First-principles data

Formula & System & Method & Remark & Result \\
\hline
amorphous InGaO_x (In/Ga = 1/5) & Ga atom (bonded to 4 O; 3.47 Å from the defect) at an O vacancy (charge +2; the missing O was bonded to 3 Ga; nearest metals Ga at 1.9 Å, Ga at 1.9 Å, Ga at 2.0 Å, Ga at 3.5 Å and Ga at 3.6 Å) & HSE06 on r²SCAN geometries & such values missed their lab check; a learned potential made the glass & C_Q (e²qQ/h) of ⁷¹Ga -14.2 MHz \\
amorphous GaZnO_x (Ga/Zn = 5/1) & Ga atom (with a share of the trapped electrons; neighbours O at 1.86, 1.88 and 1.90 Å; nearest metal Ga at 2.40 Å; 2.78 Å from the defect) at interstitial H (charge -1; as a hydroxyl; nearest metals Ga at 2.5 Å, Ga at 2.8 Å, Ga at 2.8 Å, Ga at 2.8 Å and Zn at 3.2 Å) & LAK on r²SCAN geometries & such values missed their lab check; a learned potential made the glass; metals trap two of the electrons & C_Q (e²qQ/h) of ⁷¹Ga -28.4 MHz; asymmetry parameter of the nuclear quadrupole interaction 0.24 \\
amorphous Ga-Zn oxide (Ga:Zn = 2:1) & Ga atom (bonded to 4 O; 2.92 Å from the defect) at interstitial H (charge -1; as a hydroxyl; nearest metals Ga at 2.2 Å, Ga at 2.2 Å, Zn at 2.4 Å, Ga at 2.9 Å and Ga at 3.1 Å) & LAK on r²SCAN geometries & such values missed their lab check; a learned potential made the glass; metals trap two of the electrons & C_Q (e²qQ/h) of ⁷¹Ga -16.1 MHz \\
amorphous form of Ga$_{2}$O$_{3}$ & Ga atom (bonded to 5 O at 1.89 to 2.16 Å), defect-free, quenched sample 5 & HSE06 on r²SCAN geometries & such values missed their lab check; a learned potential made the glass & C_Q (e²qQ/h) of ⁷¹Ga 8.6 MHz \\
amorphous GaZnO_x (Ga/Zn = 1/1) & Ga atom (bonded to 4 O; 3.09 Å from the defect) at an O vacancy with one H 4.0 Å away (charge -1; as H on metal; the missing O was bonded to 2 Ga and 2 Zn; the metals nearest to the vacant site are Ga at 1.3 Å, Zn at 1.8 Å, Zn at 2.1 Å, Zn at 3.2 Å and Zn at 3.4 Å) & HSE06 on r²SCAN geometries & such values missed their lab check; a learned potential made the glass; metals trap two of the electrons & C_Q (e²qQ/h) of ⁷¹Ga -14.6 MHz \\
amorphous In-Ga-Zn-O (In:Ga:Zn = 1:3:2) & Ga atom (bonded to 5 O; to 4 O without the defect; 2.57 Å from the defect) at interstitial H (charge -1; as a hydroxyl; nearest metals Zn at 2.3 Å, Zn at 2.4 Å, Ga at 2.6 Å, In at 2.6 Å and In at 3.0 Å) & r2SCAN & such values missed their lab check; a learned potential made the glass; metals trap two of the electrons, and in HSE06 such forms are almost never as stable as charge +1 & C_Q (e²qQ/h) of ⁷¹Ga 14.4 MHz; asymmetry parameter of the nuclear quadrupole interaction 0.82 \\
amorphous InGaO_x (In/Ga = 1/2) & Ga atom (bonded to 4 O; 2.79 Å from the defect) at an O vacancy (charge 0; the missing O was bonded to 3 Ga; nearest metals Ga at 1.5 Å, In at 2.2 Å, Ga at 2.8 Å, Ga at 2.9 Å and Ga at 3.4 Å) & HSE06 on r²SCAN geometries & such values missed their lab check; a learned potential made the glass & C_Q (e²qQ/h) of ⁷¹Ga 13.7 MHz \\
amorphous In-Ga-Zn-O (In:Ga:Zn = 4:1:1) & Ga atom (neighbours O at 1.80, 1.83 and 1.90 Å; H at 1.69 Å; nearest metal Zn at 2.87 Å; 1.6 Å from the defect) at an O vacancy holding one H (charge +1; as H on metal; the missing O was bonded to 2 In, 1 Ga and 1 Zn; nearest metals Ga at 1.6 Å, Zn at 2.1 Å, In at 2.4 Å, In at 2.5 Å and Ga at 3.2 Å) & LAK on r²SCAN geometries & such values missed their lab check; a learned potential made the glass & C_Q (e²qQ/h) of ⁷¹Ga 23.1 MHz; asymmetry parameter of the nuclear quadrupole interaction 0.75 \\